Simulation summary

According to DFT-r2SCAN, CsTa(PO4)2 in C2/m (remark: without LO-TO splitting) has a maximum zone-center phonon frequency (no LO-TO splitting) of 1290 cm-1.